Calculated properties

According to HSE06 on r2SCAN geometries, a Ga atom (bonded to 4 O; 1.98 Å from the defect) at an O vacancy (charge 0; the missing O was bonded to 2 Ga and 1 Zn; nearest metals Ga at 1.4 Å, Zn at 1.8 Å, Ga at 2.0 Å, Zn at 3.1 Å and Zn at 3.2 Å) in a-Ga-Zn-O (cation ratio Ga:Zn = 1:1) (remark: such values missed their lab check; a learned potential made the glass) has a quadrupole coupling C_Q of ⁷¹Ga of 30.2 MHz.
At the HSE06 on r2SCAN geometries level, a Ga atom (bonded to 4 O; 3.69 Å from the defect) at an O vacancy (charge 0; the missing O was bonded to 1 In and 2 Ga; nearest metals Ga at 1.6 Å, Ga at 2.1 Å, In at 2.2 Å, Ga at 3.0 Å and Ga at 3.3 Å) in a-In-Ga-O (cation ratio In:Ga = 1:5) (remark: such values missed their lab check; a learned potential made the glass; the sign means little, as η is near 1) shows a quadrupole coupling C_Q of ⁷¹Ga of 21.7 MHz.
At the HSE06 on r2SCAN geometries level, a Ga atom (bonded to 4 O; 3.30 Å from the defect) at an O vacancy with one H 3.0 Å away (charge -1; as H on metal; the missing O was bonded to 2 Ga and 1 Zn; the metals nearest to the vacant site are Zn at 1.8 Å, In at 2.0 Å, In at 2.5 Å, Ga at 3.3 Å and Ga at 3.5 Å) in non-crystalline In–Ga–Zn oxide with [In]:[Ga]:[Zn] = 2:3:1 (remark: such values missed their lab check; a learned potential made the glass; metals trap two of the electrons, and in HSE06 such forms are almost never as stable as charge +1; includes a lasting rearrangement of the glass) shows a quadrupole coupling C_Q of ⁷¹Ga of 21.1 MHz.
At the r2SCAN with semicore states level, a Ga atom (bonded to 5 O at 1.86 to 2.13 Å) in amorphous-phase Ga₂O₃ (defect-free, melt-quenched sample 7) (remark: such values missed their lab check; a learned potential made the glass) shows a quadrupole coupling C_Q of ⁷¹Ga of 12.2 MHz.
At the LAK on r2SCAN geometries level, a Ga atom (bonded to 4 O; 3.53 Å from the defect) at an O vacancy (charge 0; the missing O was bonded to 1 Ga and 3 Zn; nearest metals Ga at 1.6 Å, Zn at 1.6 Å, Zn at 2.1 Å, Zn at 2.4 Å and Ga at 3.4 Å) in non-crystalline In–Ga–Zn oxide with [In]:[Ga]:[Zn] = 1:3:6 (remark: such values missed their lab check; a learned potential made the glass) shows a quadrupole coupling C_Q of ⁷¹Ga of 15.5 MHz.
At the HSE06 on r2SCAN geometries level, a Ga atom (bonded to 4 O; 3.99 Å from the defect) at an O vacancy holding one H (charge +1; as H on metal; the missing O was bonded to 3 Ga; nearest metals Ga at 1.6 Å, Ga at 2.2 Å, Ga at 2.7 Å, Zn at 3.2 Å and Ga at 3.5 Å) in amorphous Ga-Zn oxide (Ga:Zn = 2:1) (remark: such values missed their lab check; a learned potential made the glass) shows a quadrupole coupling C_Q of ⁷¹Ga of 24.2 MHz.
According to r²SCAN, a Ga atom (bonded to 4 O; 2.97 Å from the defect) at interstitial H (charge -1; as H on metal; nearest metals Zn at 1.6 Å, In at 1.9 Å, Ga at 2.8 Å, In at 2.9 Å and Ga at 3.0 Å) in amorphous In-Ga-Zn oxide (In:Ga:Zn = 4:1:1) (remark: such values missed their lab check; a learned potential made the glass; usually not the lowest form at this charge; includes a lasting rearrangement of the glass; the sign means little, as η is near 1) has a quadrupole coupling C_Q of ⁷¹Ga of 15.8 MHz and a field-gradient asymmetry η of 0.96.
At the r²SCAN level, a Ga atom (bonded to 5 O; 3.95 Å from the defect) at interstitial H (charge -1; as H on metal; nearest metals In at 1.8 Å, In at 2.0 Å, In at 3.0 Å, In at 3.4 Å and Ga at 3.5 Å) in a-In-Ga-O (cation ratio In:Ga = 2:1) (remark: such values missed their lab check; a learned potential made the glass; usually not the lowest form at this charge; includes a lasting rearrangement of the glass) shows a quadrupole coupling C_Q of ⁷¹Ga of -7.7 MHz and a field-gradient asymmetry η of 0.67.